| Crystal | Case | Theory | Remark | Gibbs free energy change from the separated reactants to the product complex at 25 °C [kJ/mol] |
|---|---|---|---|---|
| the aqueous cleavage of the Ti-O bond of Ti(OH)2F-OTi(OH)3 (a cluster model of TiO2) by HF | 3 further explicit waters, etchant at 1 mol/L, a path on which the metal first binds the new group | ωB97M-V/SMD//B3LYP-D4 | this method missed its lab check; includes the metal's uptake of water; the metal may hold too few waters; forms with a further bridge, which can be much lower, were left out | -7.4 |
| Si–N scission by HF2⁻(aq) at SiF2-NH in cyclo-SiF2NH(SiH2NH)2 (Si3N4 cluster model) | 3 further explicit waters, etchant at 1 mol/L, associative path | PBE0-D3(BJ)/SMD//B3LYP-D4 | this method missed its lab check | -57.3 |
| F⁻-mediated splitting of Hf(OH)3-OHf(OH)3 (HfO2 model cluster) at its Hf–O bond under aqueous conditions | no further explicit waters, etchant at 1 mol/L, a path on which the metal first binds the new group | ωB97M-V/SMD//B3LYP-D4 | this method missed its lab check; includes the metal's uptake of water; the metal may hold too few waters; with so few waters the separated reactants lie too high, so the etchant seems too reactive; forms with a further bridge, which can be much lower, were left out | -1.0 |
| reaction of the silicon oxynitride model cluster Si(OSiH3)2(NH2)-NHSiH3 with aqueous OH⁻ to break the Si–N bond | 3 further explicit waters, etchant at 1 mol/L, associative path | ωB97M-V/SMD//B3LYP-D4 | this method missed its lab check | -18.1 |
| H3PO4-facilitated water attack on cluster-modeled SiCN (Si(NH2)3-N(CH3)2) with Si-N bond rupture in an aqueous medium | 3 further explicit waters, etchant at 1 mol/L, associative path | ωB97M-V/SMD//B3LYP-D4 | this method missed its lab check | -153.7 |
| the aqueous cleavage of the Si-N bond of SiF3-NHSiH3 (a cluster model of silicon nitride) by HF2⁻ | 3 further explicit waters, etchant at 1 mol/L, associative path | DLPNO-CCSD(T)/CBS//B3LYP-D4 plus ωB97M-V/SMD solvation | this method missed its lab check | -76.5 |
| hydrolytic Si–Si cleavage by solvent water at a SiF2-Si edge position of the H-passivated Si10 cage mimicking Si(100) | 3 further explicit waters, in pure water, associative path | ωB97M-V/SMD//B3LYP-D4 | this method missed its lab check | -80.5 |
| aqueous reaction Si(NH2)3-NHSiH3 + F⁻ (Si–N cleavage, SiN_x cluster model) | 3 further explicit waters, etchant at 1 mol/L, associative path | LC-ωPBE-D3(BJ)/SMD//B3LYP-D4 | this method missed its lab check | 16.5 |
| the aqueous cleavage of the Si-O bond of Si(OH)2F-OH by HF2⁻ | 3 further explicit waters, etchant at 1 mol/L, associative path | r²SCAN-D4/SMD//B3LYP-D4 | this method missed its lab check | -19.3 |
| aqueous-phase reaction of OH⁻ with SiH2(OH)-SiH3 (Si cluster model) that breaks the Si-Si bond | 3 further explicit waters, etchant at 1 mol/L, associative path | DLPNO-CCSD(T)/CBS//B3LYP-D4 plus ωB97M-V/SMD solvation | this method missed its lab check | -110.3 |
| the aqueous cleavage of the Si-Si bond of Si(OH)3-SiH2OH (a cluster model of silicon) by HF | 3 further explicit waters, etchant at 1 mol/L, associative path | DLPNO-CCSD(T)/CBS//B3LYP-D4 plus ωB97M-V/SMD solvation | this method missed its lab check | -131.4 |
| hydrolytic Si–N scission by the acid H3O⁺(aq) in a Si(NHSiH3)2(NH2)-NHSiH3 cluster representing silicon nitride | 3 further explicit waters, etchant at 1 mol/L, associative path | r²SCAN-D4/SMD//B3LYP-D4 | this method missed its lab check | -63.0 |
| Ge-Sn bond breaking by OH⁻(aq) in GeSn modeled as a Ge(OH)3-SnH3 cluster | 3 further explicit waters, etchant at 1 mol/L, associative path | LC-ωPBE-D3(BJ)/SMD//B3LYP-D4 | this method missed its lab check | 16.1 |
| the aqueous cleavage of the Si-H bond of Si(BH3⁻)(SiH3)(OH)-H (a cluster model of silicon with boron) by OH⁻ | 3 further explicit waters, etchant at 1 mol/L, associative path | DLPNO-CCSD(T)/CBS//B3LYP-D4 plus ωB97M-V/SMD solvation | this method missed its lab check; continuum solvation is poor at so high a charge | -60.7 |
| aqueous cleavage of the Hf-O bond of Hf(OH)3-OTi(OH)3 (a cluster model of doped or mixed HfO2) by F⁻ | 3 further explicit waters, etchant at 1 mol/L, a path on which the metal first binds the new group | ωB97M-V/C-PCM//B3LYP-D4 | this method missed its lab check; includes the metal's uptake of water; the metal may hold too few waters; forms with a further bridge, which can be much lower, were left out | -84.0 |
| In–O bond cleavage by F⁻ in the indium silicate cluster model In(OH)2(H2O)-OSi(OH)3 in aqueous solution | 3 further explicit waters, etchant at 1 mol/L, a path on which the metal first binds the new group | r²SCAN-D4/SMD//B3LYP-D4 | this method missed its lab check; includes the metal's uptake of water; the metal may hold too few waters; forms with a further bridge, which can be much lower, were left out | -29.2 |
| the aqueous cleavage of the Sn-O bond of Sn(OH)3-OGa(OH)2(H2O) (a cluster model of an oxide of In, Ga, Zn or Sn, such as IGZO or ITO) by HCl | 3 further explicit waters, etchant at 1 mol/L, its parts already together, a path on which the metal first binds the new group | ωB97M-V/SMD//B3LYP-D4 | this method missed its lab check; includes the metal's uptake of water; the metal may hold too few waters; forms with a further bridge, which can be much lower, were left out | -73.9 |
| F⁻-mediated splitting of SiH2(GeH3)-GeH3 (SiGe model cluster) at its Si–Ge bond under aqueous conditions | 3 further explicit waters, etchant at 1 mol/L, associative path | r²SCAN-D4/SMD//B3LYP-D4 | this method missed its lab check | -5.7 |
| aqueous cleavage of the Si-O bond of Si(OH)2-O in the ring Si(OH)2O(SiH2O)4 (a cluster model of SiO2) by HF2⁻ | 3 further explicit waters, etchant at 1 mol/L, associative path | ωB97M-V/C-PCM//B3LYP-D4 | this method missed its lab check | 13.3 |
| the aqueous cleavage of the Si-N bond of Si(NHSiH3)(OSiH3)(OH)-NHSiH3 (a cluster model of silicon oxynitride) by acid hydrolysis with H3O⁺ | 3 further explicit waters, etchant at 1 mol/L, associative path | PBE0-D3(BJ)/SMD//B3LYP-D4 | this method missed its lab check | -27.2 |
| Si–Si bond scission in SiH(SiH3)2-SiH3 (Si cluster model) by aqueous F⁻ in the presence of NH4⁺ | 3 further explicit waters, etchant at 1 mol/L, its parts already together, associative path | LC-ωPBE-D3(BJ)/SMD//B3LYP-D4 | this method missed its lab check | -2.0 |
| aqueous-phase reaction of HF2⁻ with SiH2(OH)-SiH(SiH3)2 (Si cluster model) that breaks the Si-Si bond | 3 further explicit waters, etchant at 1 mol/L, associative path | ωB97M-V/SMD//B3LYP-D4 | this method missed its lab check | -104.0 |
| the aqueous cleavage of the Si-O bond of Si(OSi(OH)3)(OH)2-OSi(OH)3 (a cluster model of SiO2) by HF with H3O⁺ | 3 further explicit waters, etchant at 1 mol/L, its parts already together, associative path | ωB97M-V/SMD//B3LYP-D4 | this method missed its lab check | 3.8 |
| aqueous cleavage of the Si-Si bond of Si(AsH2)(SiH3)(OH)-SiH3 (a cluster model of silicon with arsenic) by OH⁻ | 3 further explicit waters, etchant at 1 mol/L, associative path | r²SCAN-D4/SMD//B3LYP-D4 | this method missed its lab check | -97.7 |